At the r2SCAN+U level, a neutral O vacancy in lithium metavanadate (C2/c) (O-rich) shows a formation enthalpy of 3.81 eV.
At the r2SCAN meta-GGA level, a neutral Nd vacancy in neodymium dioxycarbonate (Cmcm) (Nd-rich) shows a formation enthalpy of 14.63 eV.
At the DFT (PBEsol) level, a neutral Pt vacancy in Pt5SiTi (P4/mmm) (Pt-rich) shows a formation enthalpy of 1.83 eV.
According to r2SCAN meta-GGA, a neutral Ti vacancy in Si5Ti11 (I422) (Ti-rich) has a formation enthalpy of 0.08 eV.
At the r2SCAN meta-GGA level, a neutral Nb vacancy in Ge23Hf7Nb42 (Pm) (Nb-rich) shows a formation enthalpy of 0.00 eV.
At the r2SCAN meta-GGA level, a neutral C vacancy in CHfNb (P3m1) (C-rich) shows a formation enthalpy of 2.52 eV.
At the r2SCAN+U level, a neutral O vacancy in KNiH9C2O10 (P-1) (O-rich) shows a formation enthalpy of 3.38 eV.
At the r2SCAN meta-GGA level, a neutral Mg vacancy in Mg11O21V10 (P-3m1) (Mg-rich) shows a formation enthalpy of 1.15 eV.